## a-InGaZnO₄, Zn atom (bonded to 5 O; 3.63 Å from the defect) at interstitial H (charge +1; as a hydroxyl; nearest metals Zn at 2.4 Å, Zn at 2.5 Å, Zn at 2.6 Å, In at 2.7 Å and Zn at 2.9 Å)
r²SCAN results
remark: such values missed their lab check; a learned potential made the glass; includes a lasting rearrangement of the glass
⁶⁷Zn quadrupole coupling constant (C_Q): -9.6 MHz
quadrupole asymmetry parameter η: 0.44